Calculated properties

formula; symmetry; system; functional; remark; result
LaCoC2; Amm2; Ni substituting for Co, 1 in 8; r2SCAN; -; DOS near EF (about ±0.4 eV) 0.352 states/eV per atom
trigonal ordered PdTe1.25S0.75; P3m1; -; r2SCAN; -; DOS near EF (about ±0.4 eV) 0.427 states/eV per atom
monoclinic Y2Co2Ga; C2/m; -; BEEF-vdW; -; "DOS near EF (about ±0.4 eV) 0.984 states/eV per atom; spin polarisation of the electronic states near the Fermi level -15.39 %; maximum spin magnetic moment on a single atom 0.502 μB"
hexagonal YPd2Sn; P63/mmc; neutral Pd self-interstitial, 32-site supercell; r2SCAN; -; DOS near EF (about ±0.4 eV) 0.472 states/eV per atom
monoclinic In2Al2N3As; Pm; neutral Al monovacancy (site 3 of 4), 32-site supercell; HSE06; doubtful; DOS near EF (about ±0.4 eV) 0.122 states/eV per atom
cubic TiCu2Ga; Fm-3m; -; HSE06; -; DOS near EF (about ±0.4 eV) 0.315 states/eV per atom
orthorhombic La2NiGa8; Cmmm; Si replacing Ga (site 2 of 3), on 1 of 24 sublattice sites; PBEsol; -; DOS near EF (about ±0.4 eV) 0.438 states/eV per atom
orthorhombic V2TiMoS8; Pmm2; neutral Mo on the vanadium site (site 1 of 2), 24-site supercell; LDA; -; "DOS near EF (about ±0.4 eV) 0.588 states/eV per atom; total spin moment per cell 0.001 μB; maximum spin magnetic moment on a single atom 0.001 μB"
Ca3LaY3Te8; R-3m; neutral Ca vacancy, 30-atom cell; HSE12; -; DOS near EF (about ±0.4 eV) 0.231 states/eV per atom
orthorhombic TiRhPdCu; Pmmm; -; r2SCAN+SOC; -; DOS near EF (about ±0.4 eV) 0.374 states/eV per atom
orthorhombic Sc2ZrNiCu2Al3; Amm2; neutral Zr on the Cu site, 36-site supercell; HSE06; -; DOS near EF (about ±0.4 eV) 0.525 states/eV per atom
tetragonal SrCa2Al; P4/mmm; -; r2SCAN; -; DOS near EF (about ±0.4 eV) 0.857 states/eV per atom
triclinic Au3Cu7Ga4; P-1; neutral Cu monovacancy (next to 1 Au, 6 Cu and 4 Ga), 28-site supercell; r2SCAN; -; DOS near EF (about ±0.4 eV) 0.288 states/eV per atom
tetragonal CuTiGe; I4/mmm; Al replacing Ge, on 1 of 18 sublattice sites; r2SCAN+D3(BJ); -; DOS near EF (about ±0.4 eV) 0.415 states/eV per atom
Ba3Ni2O6; I4/mmm; -; PBEsol; -; "DOS near EF (about ±0.4 eV) 0.623 states/eV per atom; spin polarisation of the electronic states near the Fermi level 2.93 %; maximum spin magnetic moment on a single atom 0.581 μB"
CaRuPtSi2; I-4m2; neutral Ca interstitial, 25-atom cell; PBEsol; -; DOS near EF (about ±0.4 eV) 0.346 states/eV per atom
monoclinic Sn3Ge4Si5; Pm; -; r2SCAN; -; DOS near EF (about ±0.4 eV) 0.040 states/eV per atom
rhombohedral Hf2Cr3Mn; R-3m; -; r2SCAN; -; DOS near EF (about ±0.4 eV) 0.707 states/eV per atom
trigonal PtNiCu2Al6; P3m1; In replacing Al (site 6 of 6), on 1 of 24 sublattice sites; PBEsol; -; DOS near EF (about ±0.4 eV) 0.202 states/eV per atom
tetragonal YIrSi3; I4mm; -; HSE06; -; DOS near EF (about ±0.4 eV) 0.225 states/eV per atom
orthorhombic Sc10TaGe5; Amm2; large pair separation; LDA; -; DOS near EF (about ±0.4 eV) 0.845 states/eV per atom
rhombohedral ZrNb3C3; R3m; Ti replacing Zr, on 1 of 4 sublattice sites; HSE06; -; DOS near EF (about ±0.4 eV) 0.447 states/eV per atom
cubic NbSi; P213; -; SCAN; -; DOS near EF (about ±0.4 eV) 0.455 states/eV per atom
hexagonal WCr2; P63/mmc; -; MS-B86bl; -; DOS near EF (about ±0.4 eV) 1.228 states/eV per atom